Calculations on MoBr4/Mo3Si(110) (Si termination, CH3 precoverage 7.4 nm⁻²) (1.35 nm² surface supercell) with r2SCAN+rVV10//rev-vdW-DF2 (remark: the same calculation in rev-vdW-DF2 missed its lab check on clean surfaces; it may split as it lands; the layer has a lower arrangement that the search missed; it binds differently on the clean surface) yield a ΔE_ads relative to the clean surface (positive = weaker adsorption) of 2.80 eV.
With r2SCAN+rVV10//rev-vdW-DF2, we obtain for N2H4 adsorbed on the (211) face of iridium with an existing adlayer of 1.6 EtCp/nm² (1.82 nm² surface supercell) (remark: the same calculation in rev-vdW-DF2 missed its lab check on clean surfaces; the clean surface's cell may differ in width) a ΔE_ads relative to the clean surface (positive = weaker adsorption) of 0.46 eV.
With RPBE//rev-vdW-DF2, we obtain for Al(CH3CH(CH2)CH3)3 adsorbed on Al-terminated RuAl(100) precovered with 1.9 acac per nm² (1.61 nm² cell, acac: acetylacetonate) (remark: the same calculation in rev-vdW-DF2 missed its lab check on clean surfaces; it binds differently on the clean surface) a ΔE_ads relative to the clean surface (positive = weaker adsorption) of 1.68 eV.
With r2SCAN+rVV10//rev-vdW-DF2, we obtain for adsorbed H2O2 on Rh(111) with preadsorbed O at 11.9 atoms/nm² (1.01 nm² surface supercell) (remark: the same calculation in rev-vdW-DF2 missed its lab check on clean surfaces; an adsorbed state may be short-lived; the slab's lower magnetic state isn't used) a ΔE_ads relative to the clean surface (positive = weaker adsorption) of -0.11 eV.